First-principles data

Tl2Np2PuS6 (space group C2/m, monoclinic); r²SCAN+rVV10; largest spin magnetic moment in an atom-centered sphere: 4.51 μ_B
CoCrO4·H2O (space group C2/c, monoclinic); r²SCAN+U; largest spin magnetic moment in an atom-centered sphere: 2.55 μ_B; average spin splitting in the highest 1 eV of occupied states: 0.098 eV; mean spin-splitting energy over the first 1 eV of the unoccupied bands: 0.078 eV; energy difference E_non-AM − EAM between the most stable non-altermagnetic and altermagnetic orders: 1.7 meV per magnetic atom
Mn2PdS4 (space group C2/m, monoclinic); r2SCAN meta-GGA; largest spin magnetic moment in an atom-centered sphere: 3.60 μ_B
Rb3Hg2MnCl9 (space group P-3m1, trigonal); r²SCAN+U+rVV10; largest spin magnetic moment in an atom-centered sphere: 4.43 μ_B
YMn4Al8 (space group I4/mmm, tetragonal); r2SCAN meta-GGA; largest spin magnetic moment in an atom-centered sphere: 2.74 μ_B; energy difference E_non-AM − EAM between the most stable non-altermagnetic and altermagnetic orders: -67 meV per magnetic atom
ScInIrO6 (space group P-31c, trigonal); r2SCAN meta-GGA; largest spin magnetic moment in an atom-centered sphere: 1.07 μ_B
Rb2Y2US6 (space group C2/m, monoclinic); r²SCAN+rVV10; largest spin magnetic moment in an atom-centered sphere: 1.90 μ_B
Na2MnHfTe4 (space group P2/m, monoclinic); r²SCAN+rVV10; largest spin magnetic moment in an atom-centered sphere: 4.44 μ_B
ZnFe2Cl8 (space group C2/m, monoclinic); r²SCAN+U+rVV10; largest spin magnetic moment in an atom-centered sphere: 3.85 μ_B
Sr2CoPdAs4 (space group Amm2); r2SCAN meta-GGA; largest spin magnetic moment in an atom-centered sphere: 1.34 μ_B
YZrIn2 (space group Pmmm, orthorhombic); r2SCAN meta-GGA; largest spin magnetic moment in an atom-centered sphere: 0.31 μ_B
CaGd2Po4 (space group P2/m, monoclinic); r²SCAN+rVV10; largest spin magnetic moment in an atom-centered sphere: 7.06 μ_B
Ra3IrO6 (space group C2/m); r2SCAN meta-GGA; largest spin magnetic moment in an atom-centered sphere: 1.19 μ_B
Nb5Fe6Al (space group Immm, orthorhombic); r2SCAN meta-GGA; largest spin magnetic moment in an atom-centered sphere: 1.87 μ_B; energy difference E_non-AM − EAM between the most stable non-altermagnetic and altermagnetic orders: -60 meV per magnetic atom
SrFeCoGe2 (space group I-4m2, tetragonal); r2SCAN meta-GGA; largest spin magnetic moment in an atom-centered sphere: 2.56 μ_B
Fe5Ga2Si (space group I4/mmm, tetragonal); r2SCAN meta-GGA; largest spin magnetic moment in an atom-centered sphere: 2.62 μ_B
Ti6CoP2 (space group P-62m, hexagonal); r2SCAN meta-GGA; largest spin magnetic moment in an atom-centered sphere: 0.35 μ_B
Ac2MnSnO6 (space group C2/m); r²SCAN+U; largest spin magnetic moment in an atom-centered sphere: 4.20 μ_B
NiV2Se5 (space group Cmcm, orthorhombic); r²SCAN+rVV10; largest spin magnetic moment in an atom-centered sphere: 0.82 μ_B; average spin splitting in the highest 1 eV of occupied states: 0.018 eV; mean spin-splitting energy over the first 1 eV of the unoccupied bands: 0.012 eV; energy difference E_non-AM − EAM between the most stable non-altermagnetic and altermagnetic orders: -1.1 meV per magnetic atom
pyrochlore Hg2Os2O7; r2SCAN meta-GGA; largest spin magnetic moment in an atom-centered sphere: 1.00 μ_B; energy difference E_non-AM − EAM between the most stable non-altermagnetic and altermagnetic orders: -16 meV per magnetic atom
Tl4PuO5 (space group I4/m, tetragonal); r²SCAN+U; largest spin magnetic moment in an atom-centered sphere: 2.10 μ_B
Fr3CoO3 (space group P21/m); r²SCAN+U+rVV10; largest spin magnetic moment in an atom-centered sphere: 2.65 μ_B
MgMnWO6 (space group P42nm, tetragonal); r²SCAN+U; largest spin magnetic moment in an atom-centered sphere: 2.59 μ_B; energy difference E_non-AM − EAM between the most stable non-altermagnetic and altermagnetic orders: -12 meV per magnetic atom
MnNbF6 (space group Fm-3m, cubic); r²SCAN+U; largest spin magnetic moment in an atom-centered sphere: 4.24 μ_B
Mo2Co3Rh3 (space group Pm); r2SCAN meta-GGA; largest spin magnetic moment in an atom-centered sphere: 1.64 μ_B
Ti5Mn4Pd (space group P4/mmm, tetragonal); r2SCAN meta-GGA; largest spin magnetic moment in an atom-centered sphere: 2.17 μ_B
CaY2Ni (space group P4/mmm, tetragonal); r2SCAN meta-GGA; largest spin magnetic moment in an atom-centered sphere: 0.16 μ_B
SrLaCoRuO6 (space group Pc, monoclinic); r²SCAN+U; largest spin magnetic moment in an atom-centered sphere: 2.59 μ_B; energy difference E_non-AM − EAM between the most stable non-altermagnetic and altermagnetic orders: -6.7 meV per magnetic atom
TlHg2MnCl8 (space group P-1, triclinic); r²SCAN+U+rVV10; largest spin magnetic moment in an atom-centered sphere: 3.74 μ_B
CaMnO2Cl (space group C2/m, monoclinic); r²SCAN+U; largest spin magnetic moment in an atom-centered sphere: 3.25 μ_B
PtInF6 (space group P-1, triclinic); r2SCAN meta-GGA; largest spin magnetic moment in an atom-centered sphere: 0.55 μ_B
Na2CuF5 (space group Imm2, orthorhombic); r2SCAN meta-GGA; largest spin magnetic moment in an atom-centered sphere: 1.14 μ_B